Relaxed structures from a DFT study of an O vacancy holding one H in amorphous In-Sn oxide (In:Sn = 5:1)

They can include metastable forms and reference structures, such as a clean host or a free molecule. Learned potentials proposed many of the starting structures, and made any amorphous part.

A periodic cell (HIn50O94Sn10, charge +1), relaxed in r2SCAN:
155
Lattice="12.5885 0 0 0 12.5885 0 0 0 12.5885" pbc="T T T"
O 8.655 5.602 0.023
In 7.797 7.602 0.038
O 3.374 8.026 0.05
Sn 10.637 5.868 0.286
In 1.338 7.026 0.259
In 6.912 4.398 0.36
In 4.372 6.131 0.364
O 2.271 2.578 0.465
In 0.227 3.318 0.505
O 10.659 3.714 0.495
O 0.921 9.252 0.851
O 3.667 11.645 0.936
O 4.638 3.999 1.014
O 6.327 6.356 0.97
In 11.311 9.168 1.018
In 4.305 9.583 1.04
O 6.818 0.167 1.086
O 10.165 11.023 1.104
O 12.133 7.007 1.4
In 1.883 0.472 1.468
In 7.991 10.759 1.504
O 2.633 5.989 1.641
O 9.43 1.556 1.697
O 12.562 1.546 1.753
In 11.047 0.146 1.854
O 8.251 8.559 1.969
In 2.899 3.743 2.235
O 5.925 10.194 2.238
In 9.683 3.612 2.42
O 7.553 3.705 2.408
O 0.61 4.206 2.423
O 10.236 5.684 2.397
In 5.091 12.218 2.363
In 7.586 1.335 2.766
O 1.194 11.648 2.833
O 3.412 8.934 2.921
In 1.225 9.537 2.937
O 2.414 1.81 3.132
In 6.456 8.236 3.106
O 11.477 9.139 3.148
In 12.402 5.961 3.324
O 7.887 11.811 3.305
O 5.267 6.576 3.426
In 9.74 7.576 3.447
O 5.599 1.3 3.495
In 3.192 6.782 3.572
In 0.379 2.514 3.73
In 6.798 5.13 3.75
O 10.987 12.189 3.833
O 1.165 7.451 3.931
O 10.806 2.791 3.954
O 3.153 4.682 4.043
O 7.819 6.88 4.21
O 3.987 11.803 4.314
O 8.107 1.652 4.838
O 9.171 9.054 4.808
In 1.926 12.313 4.761
O 10.924 6.317 4.896
O 6.072 9.255 4.939
In 3.987 9.74 4.928
In 10.92 10.393 4.949
O 1.812 10.13 4.967
In 7.629 10.731 5.048
In 10.029 0.863 5.132
O 0.477 1.094 5.181
O 0.222 4.257 5.205
O 8.608 4.413 5.205
In 5.167 0.632 5.445
O 5.917 4.171 5.371
In 3.941 3.561 5.518
In 10.641 4.138 5.621
O 3.356 7.669 5.596
In 1.303 8.362 5.947
O 9.309 11.598 5.872
Sn 7.48 3.058 6.126
In 7.904 7.704 6.136
O 3.476 1.7 6.156
O 11.842 8.925 6.208
O 6.247 11.753 6.442
O 10.707 2.137 6.668
O 11.684 11.586 6.765
O 2.99 4.789 6.945
In 11.11 7.088 6.899
O 6.031 1.99 6.988
Sn 0.984 4.543 7.012
In 4.265 6.529 7.052
O 0.705 6.568 7.076
O 7.899 9.549 7.062
O 3.934 10.062 7.093
In 12.568 0.894 7.181
O 1.892 12.416 7.216
O 6.11 7.508 7.307
O 11.155 4.893 7.614
O 9.127 6.752 7.602
In 5.908 9.826 7.598
O 1.075 2.74 7.813
In 8.963 11.184 7.909
O 8.456 0.6 7.983
O 8.308 3.527 7.96
O 1.481 9.29 7.984
In 12.041 10.211 8.233
In 2.956 1.658 8.285
In 6.346 0.319 8.356
O 5.359 5.147 8.405
Sn 2.666 10.994 8.394
In 9.855 1.873 8.618
O 11.625 8.135 8.813
O 4.203 12.447 8.776
Sn 9.441 5.129 8.88
O 3.132 6.882 8.91
In 1.03 7.421 9.022
O 11.654 0.877 9.095
O 7.115 11.035 9.071
H 0.852 5.202 9.212
In 6.59 3.625 9.399
In 6.609 7.033 9.36
O 10.144 10.411 9.403
O 5.482 8.993 9.52
O 3.526 3.228 9.7
O 0.656 11.282 9.652
O 7.729 5.349 9.843
O 6.361 1.672 9.893
Sn 3.95 5.205 9.851
O 10.144 3.41 10.007
O 2.228 0.923 10.12
In 12.114 4.409 10.208
O 10.605 6.059 10.279
In 10.22 8.318 10.38
O 3.05 10.362 10.409
O 8.018 8.217 10.471
In 3.757 8.352 10.577
Sn 0.316 0.665 10.68
O 5.036 6.673 10.803
Sn 6.737 10.043 10.807
O 1.427 8.04 10.927
O 8.669 0.474 11.123
O 0.145 2.662 11.12
O 5.508 4.146 11.161
In 3.665 12.32 11.2
O 5.721 11.721 11.291
In 10.02 11.415 11.413
O 11.496 9.804 11.539
In 1.014 10.154 11.471
O 2.924 5.089 11.591
Sn 6.715 0.885 11.748
Sn 3.816 3.121 11.837
O 11.246 0.494 11.964
In 9.705 2.115 12.013
O 8.282 10.37 12.034
O 4.673 1.365 12.121
O 12.54 5.331 12.099
O 7.659 2.642 12.222
O 1.355 12.185 12.177
O 5.942 8.947 12.312
O 10.05 7.812 12.484

A periodic cell (HIn50O94Sn10, charge +1), relaxed in HSE06:
155
Lattice="12.5885 0 0 0 12.5885 0 0 0 12.5885" pbc="T T T"
O 8.669 5.606 0.006
In 7.807 7.597 0.046
O 3.383 8.045 0.042
In 6.921 4.4 0.347
Sn 10.631 5.858 0.349
In 1.33 7.038 0.264
O 2.254 2.6 0.436
In 4.363 6.135 0.352
In 0.204 3.297 0.503
O 10.637 3.688 0.52
O 6.322 6.333 0.899
O 0.899 9.24 0.85
O 4.617 4 0.99
In 11.3 9.164 1.024
In 4.316 9.586 1.046
O 3.666 11.64 0.961
O 6.788 0.169 1.11
O 10.17 11.028 1.114
O 12.146 6.982 1.425
In 1.867 0.454 1.453
In 7.985 10.751 1.514
O 2.634 6.014 1.63
O 9.419 1.539 1.727
O 12.546 1.515 1.743
In 11.026 0.136 1.896
O 8.245 8.546 1.977
In 2.889 3.74 2.209
O 5.923 10.2 2.252
In 9.665 3.599 2.445
O 7.551 3.729 2.406
O 0.612 4.194 2.412
O 10.216 5.677 2.41
In 5.072 12.208 2.384
In 7.585 1.292 2.785
O 1.195 11.615 2.814
O 3.418 8.936 2.924
In 1.239 9.509 2.926
O 2.404 1.81 3.072
In 6.476 8.266 3.138
O 11.45 9.118 3.144
In 12.425 5.953 3.325
O 7.924 11.78 3.316
O 5.294 6.6 3.378
O 5.62 1.242 3.538
In 9.746 7.573 3.48
In 3.219 6.782 3.564
In 0.391 2.501 3.712
In 6.809 5.148 3.744
O 10.834 2.789 3.938
O 1.188 7.44 3.928
O 10.997 12.172 3.863
O 3.209 4.68 4.001
O 7.816 6.89 4.245
O 3.962 11.802 4.351
In 1.891 12.252 4.736
O 8.148 1.649 4.826
O 9.162 9.057 4.827
O 10.953 6.317 4.877
O 6.071 9.28 4.946
In 3.987 9.736 4.94
O 1.812 10.101 4.954
In 10.913 10.373 4.964
In 10.035 0.837 5.149
In 7.633 10.749 5.079
O 0.531 1.096 5.167
O 0.24 4.258 5.196
O 8.636 4.384 5.161
O 5.943 4.153 5.341
In 5.136 0.63 5.483
In 3.958 3.609 5.525
In 10.66 4.131 5.592
O 3.365 7.671 5.596
In 1.301 8.348 5.941
O 9.32 11.587 5.917
Sn 7.5 3.056 6.094
O 3.522 1.768 6.203
In 7.886 7.727 6.158
O 11.848 8.902 6.191
O 6.245 11.766 6.464
O 10.728 2.12 6.644
O 11.743 11.568 6.735
O 2.972 4.84 6.901
In 11.118 7.08 6.89
O 6.089 1.975 6.975
Sn 0.983 4.551 7
O 0.702 6.57 7.094
In 4.244 6.567 7.091
O 7.871 9.565 7.078
O 3.939 10.066 7.107
In 0.01 0.888 7.156
O 1.916 12.422 7.221
O 6.1 7.516 7.344
O 11.144 4.893 7.557
O 9.138 6.753 7.552
In 5.898 9.852 7.635
O 1.09 2.751 7.777
O 8.311 3.534 7.92
In 8.942 11.174 7.946
O 1.483 9.3 7.973
O 8.491 0.587 8.057
In 12.041 10.224 8.234
In 2.948 1.671 8.293
In 6.372 0.342 8.371
O 5.318 5.128 8.39
Sn 2.665 11 8.392
In 9.896 1.89 8.588
Sn 9.437 5.13 8.827
O 11.629 8.166 8.806
O 4.206 12.457 8.787
O 3.112 6.881 8.931
In 1.02 7.449 9.024
O 11.69 0.897 9.058
O 7.1 11.044 9.098
H 0.814 5.185 9.21
In 6.586 3.636 9.372
In 6.609 7.056 9.386
O 10.145 10.416 9.412
O 5.482 9.012 9.551
O 3.495 3.241 9.715
O 0.637 11.276 9.66
O 7.721 5.358 9.773
O 6.392 1.69 9.902
Sn 3.954 5.205 9.858
O 10.136 3.428 9.96
O 2.207 0.912 10.101
In 12.077 4.421 10.224
O 10.595 6.078 10.185
In 10.232 8.298 10.385
O 3.038 10.368 10.389
O 8.024 8.222 10.492
In 3.746 8.359 10.578
Sn 0.305 0.671 10.667
O 5.029 6.686 10.78
Sn 6.733 10.054 10.836
O 1.416 8.046 10.934
O 0.113 2.664 11.119
O 5.502 4.148 11.137
O 8.639 0.451 11.207
In 3.668 12.33 11.155
O 5.715 11.728 11.308
In 10.012 11.405 11.429
In 0.993 10.162 11.471
O 2.934 5.109 11.587
O 11.482 9.796 11.552
Sn 6.695 0.892 11.769
Sn 3.808 3.134 11.831
O 11.231 0.489 11.914
O 4.654 1.372 12.082
In 9.683 2.085 12.053
O 12.481 5.329 12.108
O 8.278 10.367 12.056
O 1.35 12.187 12.163
O 7.647 2.633 12.256
O 5.958 8.957 12.336
O 10.073 7.791 12.493

A periodic cell (HIn50O94Sn10, charge -1), relaxed in r2SCAN:
155
Lattice="12.5885 0 0 0 12.5885 0 0 0 12.5885" pbc="T T T"
In 7.908 7.569 0.013
O 8.696 5.57 0.054
Sn 10.704 5.846 0.091
O 3.32 7.961 0.102
In 1.387 6.971 0.202
In 4.419 6.117 0.359
O 2.377 2.579 0.542
In 0.322 3.348 0.508
O 10.742 3.73 0.469
In 6.976 4.404 0.452
O 0.929 9.31 0.863
O 6.889 0.146 1.044
O 6.359 6.525 0.976
In 11.327 9.159 0.991
In 4.181 9.603 1.049
O 3.72 11.702 0.98
O 10.152 11.031 1.103
O 4.732 4.035 1.165
O 12.171 6.986 1.266
In 1.935 0.527 1.526
In 8.015 10.753 1.503
O 2.653 5.941 1.668
In 11.107 0.17 1.803
O 0.022 1.592 1.787
O 9.486 1.574 1.75
O 8.279 8.556 1.93
O 5.93 10.074 2.118
In 2.95 3.755 2.311
O 10.294 5.719 2.346
In 9.753 3.647 2.373
In 5.243 12.14 2.398
O 7.613 3.749 2.462
O 0.603 4.227 2.469
In 7.611 1.388 2.747
O 3.382 8.934 2.922
In 1.21 9.569 2.942
O 1.226 11.684 2.854
In 6.44 8.155 3.022
O 11.48 9.117 3.111
O 2.402 1.846 3.246
In 12.37 6.015 3.246
O 7.637 11.811 3.276
In 9.724 7.553 3.406
O 5.617 1.321 3.453
O 5.254 6.509 3.453
In 3.17 6.769 3.571
In 0.401 2.57 3.839
O 10.934 12.169 3.769
In 6.796 5.09 3.868
O 1.133 7.47 3.897
O 10.815 2.851 3.967
O 3.099 4.698 4.131
O 7.818 6.874 4.191
O 4.022 11.797 4.296
O 9.152 9.061 4.725
O 8.136 1.693 4.835
In 1.956 12.351 4.793
O 10.928 6.349 4.891
O 6.054 9.226 4.856
In 3.98 9.735 4.905
In 10.865 10.388 4.894
O 1.796 10.134 4.962
In 7.589 10.708 5.015
In 10.088 0.909 5.113
O 0.349 1.002 5.173
O 8.548 4.46 5.289
In 5.196 0.663 5.416
O 5.865 4.111 5.437
O 0.217 4.186 5.419
In 3.842 3.604 5.648
In 10.623 4.189 5.624
O 3.312 7.687 5.55
O 9.271 11.637 5.735
In 1.25 8.363 5.924
O 3.484 1.668 6.134
In 7.941 7.7 6.127
Sn 7.479 3.037 6.191
O 11.793 8.988 6.204
O 6.258 11.76 6.407
O 10.703 2.175 6.686
In 11.09 7.122 6.944
O 6.017 1.955 7.012
In 4.247 6.625 7.037
O 7.955 9.592 6.978
O 11.437 11.653 6.954
O 2.925 4.849 7.077
O 0.668 6.631 7.122
O 3.986 10.023 7.053
In 12.581 0.877 7.228
O 6.144 7.507 7.245
O 1.856 12.307 7.152
Sn 0.885 4.484 7.297
In 5.973 9.839 7.543
O 10.905 4.993 7.582
O 9.092 6.914 7.729
O 1.266 2.537 7.762
In 9.085 11.231 7.804
O 8.493 0.621 7.912
O 1.451 9.41 7.949
O 8.225 3.542 8.033
In 3.086 1.653 8.329
In 12.045 10.238 8.289
Sn 2.761 10.992 8.337
In 6.411 0.323 8.371
O 5.236 5.255 8.474
In 9.833 1.919 8.629
O 4.265 12.452 8.649
O 3.265 7.287 8.81
O 11.667 8.165 8.844
Sn 9.378 5.162 8.946
In 1.138 7.534 8.99
O 7.202 11.043 9.015
O 11.668 0.983 9.147
In 6.387 3.703 9.443
In 6.505 7.02 9.356
O 5.554 9.005 9.429
O 10.093 10.391 9.418
H 1.835 5.412 9.54
O 3.825 3.227 9.736
Sn 3.602 5.309 9.749
O 0.569 11.334 9.742
O 6.472 1.72 9.889
O 7.655 5.38 9.867
O 10.146 3.429 10.043
In 12.28 4.316 10.01
O 2.304 0.887 10.127
In 10.188 8.332 10.336
O 10.553 6.095 10.37
O 3.061 10.426 10.364
O 7.951 8.2 10.529
Sn 0.364 0.659 10.699
In 3.881 8.46 10.656
Sn 6.729 10.095 10.748
O 4.904 6.611 10.792
O 1.429 8.089 10.931
O 8.727 0.487 11.079
O 0.228 2.635 11.151
O 5.76 11.829 11.154
In 3.68 12.335 11.302
O 5.687 4.145 11.38
In 10.014 11.413 11.411
O 11.486 9.823 11.545
In 1.013 10.174 11.483
Sn 6.779 0.931 11.739
O 2.998 4.993 11.711
Sn 3.968 3.176 11.92
O 11.278 0.483 12.012
In 9.78 2.142 11.963
O 0.044 5.288 11.958
O 8.237 10.346 12.036
O 5.55 9.134 12.066
O 4.748 1.388 12.162
O 1.417 12.209 12.221
O 7.765 2.603 12.37
O 10.073 7.815 12.455

A periodic cell (HIn50O94Sn10, charge -1), relaxed in HSE06:
155
Lattice="12.5885 0 0 0 12.5885 0 0 0 12.5885" pbc="T T T"
O 8.715 5.528 0.043
Sn 10.711 5.821 0.044
In 7.949 7.522 0.027
In 1.421 6.842 0.119
O 3.293 7.964 0.107
In 6.962 4.4 0.438
In 4.424 6.139 0.371
O 2.362 2.609 0.533
In 0.293 3.304 0.517
O 10.73 3.704 0.469
O 6.373 6.484 0.903
O 0.878 9.382 0.884
In 11.318 9.137 0.995
O 3.709 11.704 1.011
O 6.845 0.163 1.066
O 4.72 4.037 1.144
In 4.159 9.605 1.067
O 10.138 11.031 1.109
O 12.225 6.944 1.187
In 1.909 0.521 1.546
In 7.999 10.745 1.505
O 2.667 5.938 1.677
In 11.062 0.168 1.817
O 0 1.555 1.787
O 9.465 1.581 1.761
O 8.25 8.54 1.933
O 5.913 10.085 2.128
In 2.94 3.767 2.296
O 10.307 5.737 2.322
In 9.747 3.664 2.377
In 5.223 12.138 2.416
O 7.615 3.773 2.457
O 0.593 4.224 2.462
In 7.614 1.358 2.769
O 3.387 8.931 2.931
In 1.228 9.547 2.931
O 1.252 11.659 2.871
In 6.457 8.194 3.063
O 11.432 9.048 3.097
O 2.387 1.874 3.206
In 12.372 6.043 3.176
O 7.693 11.787 3.274
O 5.278 6.536 3.388
In 9.719 7.539 3.43
O 5.644 1.266 3.503
In 3.189 6.764 3.571
In 0.415 2.577 3.848
O 10.946 12.143 3.781
O 10.842 2.869 3.944
In 6.804 5.109 3.857
O 1.145 7.462 3.877
O 3.162 4.698 4.109
O 7.812 6.882 4.228
O 3.999 11.794 4.338
O 9.135 9.058 4.733
O 8.19 1.7 4.823
In 1.921 12.279 4.807
O 10.964 6.341 4.868
O 6.056 9.25 4.866
In 3.982 9.726 4.912
In 10.844 10.359 4.89
O 1.798 10.09 4.952
In 7.597 10.727 5.032
In 10.111 0.888 5.116
O 0.375 0.995 5.162
O 8.587 4.447 5.256
O 5.904 4.118 5.423
In 5.172 0.652 5.462
O 0.239 4.158 5.46
In 10.656 4.195 5.605
O 3.32 7.675 5.55
In 3.878 3.649 5.659
O 9.289 11.627 5.763
In 1.245 8.339 5.912
O 3.538 1.736 6.18
Sn 7.517 3.048 6.164
In 7.934 7.714 6.155
O 11.799 8.974 6.176
O 6.279 11.764 6.409
O 10.719 2.169 6.653
In 11.109 7.117 6.933
O 6.095 1.946 6.984
O 7.947 9.602 6.991
O 11.462 11.659 6.97
O 2.931 4.884 7.059
O 0.678 6.642 7.14
In 4.231 6.664 7.084
O 4.011 9.999 7.051
O 1.859 12.268 7.12
In 0.028 0.879 7.215
Sn 0.913 4.476 7.319
O 6.145 7.496 7.277
O 10.895 5.002 7.558
In 5.986 9.865 7.568
O 1.305 2.525 7.736
O 9.121 6.926 7.703
In 9.081 11.227 7.826
O 1.453 9.451 7.949
O 8.537 0.609 7.99
O 8.252 3.553 8.01
In 3.103 1.671 8.35
In 12.044 10.249 8.297
Sn 2.814 11.008 8.307
In 6.445 0.35 8.377
O 5.212 5.236 8.503
O 4.298 12.476 8.54
In 9.879 1.954 8.587
O 3.26 7.324 8.833
O 11.667 8.191 8.835
Sn 9.406 5.184 8.932
In 1.141 7.584 8.983
O 7.185 11.056 9.033
O 11.715 1.053 9.118
In 6.433 3.725 9.449
In 6.497 7.039 9.39
O 5.562 9.019 9.441
O 10.069 10.387 9.433
H 1.874 5.441 9.519
O 3.712 3.239 9.799
Sn 3.612 5.325 9.779
O 7.67 5.4 9.818
O 0.431 11.315 9.834
O 6.454 1.746 9.892
O 2.284 0.755 10.043
O 10.168 3.442 10.026
In 12.325 4.204 9.975
In 10.188 8.339 10.345
O 3.036 10.446 10.318
O 10.508 6.145 10.368
O 7.931 8.207 10.575
Sn 0.351 0.629 10.691
In 3.869 8.491 10.664
O 4.895 6.642 10.792
Sn 6.7 10.119 10.767
O 1.401 8.09 10.94
O 5.723 11.854 11.141
O 8.683 0.47 11.151
O 0.279 2.585 11.166
In 3.638 12.328 11.342
O 5.66 4.16 11.356
In 9.99 11.405 11.425
In 0.965 10.162 11.506
O 11.432 9.795 11.564
O 2.985 5.058 11.735
Sn 6.737 0.939 11.751
Sn 3.948 3.201 11.927
O 0.015 5.218 11.903
O 11.252 0.478 11.983
In 9.742 2.124 11.979
O 8.196 10.366 12.05
O 4.709 1.403 12.137
O 5.459 9.21 12.05
O 1.439 12.223 12.225
O 7.732 2.607 12.358
O 10.077 7.785 12.48

A periodic cell (In50O95Sn10), relaxed in r2SCAN:
155
Lattice="12.5885 0 0 0 12.5885 0 0 0 12.5885" pbc="T T T"
In 7.876 7.567 0.01
O 8.688 5.57 0.056
O 3.29 7.979 0.101
Sn 10.67 5.85 0.322
In 4.361 6.105 0.283
In 1.321 7.048 0.276
In 6.94 4.405 0.418
O 2.336 2.579 0.515
In 0.284 3.332 0.545
O 10.701 3.708 0.544
O 6.319 6.472 0.912
O 0.895 9.294 0.866
O 6.852 0.143 1.044
In 11.293 9.177 1.021
In 4.188 9.602 1.034
O 3.7 11.696 0.966
O 4.66 4.044 1.088
O 10.123 11.031 1.113
O 12.132 7.014 1.433
In 1.929 0.507 1.493
In 7.983 10.752 1.499
O 2.628 5.949 1.637
In 11.094 0.149 1.83
O 9.463 1.549 1.769
O 0.007 1.569 1.793
O 8.27 8.543 1.932
O 5.917 10.083 2.131
In 2.928 3.75 2.285
O 10.249 5.679 2.422
In 5.2 12.151 2.388
In 9.71 3.604 2.458
O 7.575 3.734 2.451
O 0.612 4.214 2.481
In 7.577 1.369 2.736
O 1.2 11.682 2.838
O 3.373 8.949 2.918
In 6.444 8.176 3.041
In 1.194 9.571 2.955
O 11.471 9.161 3.143
O 2.404 1.82 3.219
O 7.639 11.803 3.285
In 12.416 5.966 3.376
O 5.262 6.528 3.431
In 9.74 7.56 3.435
O 5.59 1.329 3.453
In 3.181 6.785 3.547
In 0.392 2.539 3.809
In 6.797 5.105 3.829
O 10.942 12.184 3.805
O 1.156 7.487 3.921
O 10.824 2.817 4.009
O 3.136 4.698 4.099
O 7.821 6.869 4.196
O 4.021 11.808 4.297
O 8.108 1.675 4.822
O 9.155 9.051 4.759
In 1.963 12.382 4.753
O 10.917 6.333 4.918
O 6.053 9.226 4.88
In 3.984 9.75 4.902
In 10.87 10.404 4.926
O 1.811 10.18 4.971
In 7.585 10.701 5.028
In 10.046 0.896 5.13
O 0.391 1.033 5.195
O 0.234 4.264 5.316
O 8.618 4.423 5.268
In 5.204 0.658 5.417
O 5.912 4.155 5.438
O 3.345 7.7 5.547
In 3.91 3.585 5.59
In 10.663 4.152 5.695
O 9.255 11.621 5.772
In 1.294 8.417 5.947
O 3.476 1.678 6.13
In 7.939 7.678 6.133
Sn 7.502 3.04 6.173
O 11.817 9.01 6.208
O 6.238 11.748 6.426
O 10.669 2.153 6.707
In 11.13 7.133 6.907
O 11.463 11.663 6.93
O 6.025 1.972 6.992
O 2.997 4.838 7.017
In 4.276 6.61 7.012
O 0.669 6.664 6.993
O 7.945 9.552 7.015
O 3.962 10.037 7.066
In 12.538 0.917 7.229
Sn 0.967 4.603 7.168
O 1.851 12.392 7.232
O 6.154 7.49 7.273
O 9.167 6.736 7.592
In 5.951 9.809 7.555
O 11.203 4.883 7.706
O 1.125 2.69 7.765
In 9.037 11.208 7.835
O 8.457 0.6 7.93
O 8.282 3.532 8.007
O 1.448 9.374 7.984
In 2.955 1.645 8.281
In 12.035 10.243 8.281
In 6.362 0.317 8.371
Sn 2.721 10.987 8.356
O 5.211 5.235 8.467
In 9.8 1.879 8.672
O 4.213 12.466 8.728
O 3.144 7.103 8.805
O 11.62 8.165 8.819
Sn 9.408 5.126 8.913
In 1.026 7.43 9.013
O 7.149 11.022 9.022
O 11.64 0.964 9.155
O 1.197 5.201 9.19
In 6.381 3.704 9.418
In 6.454 6.982 9.401
O 5.494 8.969 9.441
O 10.087 10.389 9.425
Sn 3.482 5.237 9.647
O 3.74 3.211 9.659
O 0.564 11.333 9.735
O 7.669 5.365 9.824
O 6.465 1.723 9.874
O 2.239 0.954 10.138
O 10.126 3.417 10.061
In 12.119 4.408 10.229
O 10.597 6.062 10.287
In 10.197 8.315 10.368
O 3.041 10.408 10.377
O 7.952 8.176 10.511
In 3.808 8.42 10.647
Sn 0.322 0.672 10.713
O 4.816 6.575 10.759
Sn 6.698 10.068 10.755
O 1.395 8.078 10.934
O 8.706 0.491 11.087
O 0.146 2.664 11.174
O 5.744 11.806 11.177
In 3.664 12.348 11.223
O 5.64 4.122 11.336
In 9.989 11.409 11.414
In 0.988 10.167 11.474
O 2.879 4.976 11.573
O 11.458 9.813 11.558
Sn 6.743 0.929 11.732
Sn 3.901 3.172 11.857
O 11.252 0.474 12.027
In 9.746 2.124 12.031
O 8.221 10.325 12.033
O 4.704 1.391 12.112
O 12.552 5.34 12.118
O 5.58 9.066 12.085
O 1.39 12.201 12.204
O 7.724 2.594 12.383
O 10.081 7.786 12.475

A periodic cell (HIn50O94Sn10, charge +1), relaxed in r2SCAN:
155
Lattice="12.5885 0 0 0 12.5885 0 0 0 12.5885" pbc="T T T"
O 8.568 5.62 0.117
Sn 10.565 5.932 0.148
In 7.732 7.633 0.096
In 4.332 6.197 0.302
In 1.355 7.218 0.348
In 6.84 4.419 0.416
O 2.28 2.586 0.512
In 0.211 3.336 0.499
O 10.678 3.811 0.45
O 0.916 9.335 0.898
O 4.616 4.044 1.028
O 6.244 6.411 1.044
In 4.305 9.604 1.035
O 3.686 11.673 0.96
O 6.804 0.211 1.079
In 11.269 9.198 1.064
O 10.134 11.07 1.128
O 12.066 7.059 1.333
In 1.895 0.516 1.517
In 7.946 10.775 1.5
O 2.641 6.077 1.646
O 9.429 1.628 1.685
O 12.546 1.568 1.758
In 11.011 0.188 1.865
O 8.201 8.593 2.035
In 2.84 3.827 2.216
O 5.898 10.212 2.276
O 7.556 3.727 2.429
In 9.698 3.681 2.394
O 0.579 4.243 2.399
O 10.246 5.732 2.399
In 5.112 12.237 2.389
In 7.569 1.396 2.755
O 3.407 8.94 2.925
O 1.257 11.697 2.894
In 1.214 9.582 3.014
In 6.406 8.214 3.131
O 2.388 1.876 3.19
O 11.51 9.182 3.176
In 12.366 6.021 3.294
O 7.849 11.857 3.293
In 9.693 7.565 3.437
O 5.58 1.355 3.508
O 5.244 6.555 3.567
In 3.167 6.811 3.612
In 0.337 2.531 3.726
In 6.823 5.14 3.793
O 11.05 12.229 3.857
O 10.776 2.839 3.963
O 1.142 7.476 3.972
O 3.032 4.697 4.068
O 7.811 6.893 4.254
O 4.029 11.821 4.325
O 8.08 1.689 4.837
O 9.203 9.037 4.813
In 1.998 12.412 4.788
O 10.903 6.337 4.946
In 4.004 9.753 4.912
In 10.904 10.389 4.931
O 6.076 9.25 4.952
O 1.837 10.177 5.02
In 7.632 10.706 5.014
In 9.993 0.898 5.103
O 0.187 4.296 5.129
O 0.474 1.132 5.227
In 3.998 3.461 5.342
O 8.593 4.452 5.268
O 5.926 4.145 5.365
In 5.24 0.611 5.462
O 3.345 7.686 5.635
In 10.625 4.172 5.676
O 9.311 11.605 5.778
O 3.47 1.657 6.101
In 1.365 8.452 6.123
Sn 7.481 3.072 6.171
In 7.974 7.678 6.192
O 11.867 9.021 6.273
O 6.314 11.733 6.433
O 10.671 2.153 6.661
Sn 1.234 4.67 6.731
O 3.196 4.754 6.833
In 11.137 7.141 6.916
O 6.037 1.964 6.988
O 7.973 9.554 7.046
In 4.33 6.548 7.05
O 0.708 6.576 7.076
O 4.013 10.043 7.056
O 11.417 11.65 7.119
In 12.513 0.858 7.186
O 1.849 12.457 7.248
O 6.162 7.526 7.343
In 5.983 9.819 7.606
O 11.098 4.849 7.736
O 9.187 6.784 7.702
O 1.116 2.956 7.767
In 9.102 11.172 7.85
O 8.494 0.556 7.95
O 8.292 3.533 8.011
O 1.512 9.475 8.044
In 3.016 1.661 8.255
Sn 2.795 11.038 8.314
In 6.407 0.295 8.362
In 12.087 10.131 8.351
O 5.406 5.179 8.45
In 9.765 1.919 8.609
O 4.272 12.48 8.612
O 3.026 6.786 8.862
O 11.648 8.052 8.87
O 11.839 1.425 9.097
Sn 9.527 5.195 9.063
O 7.162 11.01 9.068
In 12.403 3.662 9.409
In 0.699 6.723 9.354
In 6.574 7.037 9.415
In 6.628 3.654 9.456
O 5.393 9.03 9.529
O 10.104 10.356 9.465
O 3.503 3.217 9.691
Sn 3.93 5.197 9.831
O 6.374 1.684 9.877
O 7.756 5.379 9.911
O 0.308 11.399 9.857
O 2.246 0.819 10.033
O 10.168 3.412 10.038
In 3.554 8.348 10.411
In 10.154 8.372 10.427
O 2.956 10.436 10.354
O 7.942 8.246 10.506
O 10.542 6.2 10.558
Sn 0.347 0.664 10.739
O 4.942 6.724 10.787
Sn 6.701 10.05 10.807
O 1.349 8.026 10.893
O 8.675 0.531 11.095
O 0.341 2.674 11.151
O 5.488 4.181 11.171
H 0.351 5.216 11.278
O 5.682 11.749 11.25
In 3.612 12.312 11.301
In 10.012 11.444 11.423
In 0.957 10.169 11.467
O 2.916 5.062 11.582
O 11.453 9.784 11.614
Sn 6.705 0.902 11.733
O 11.23 0.56 11.946
Sn 3.806 3.144 11.856
In 9.681 2.189 11.991
O 8.243 10.461 12.03
O 4.664 1.391 12.111
O 7.624 2.685 12.218
O 0.142 5.403 12.209
O 1.413 12.223 12.225
O 5.982 8.991 12.379
O 9.917 7.893 12.579
O 3.352 8.118 12.557
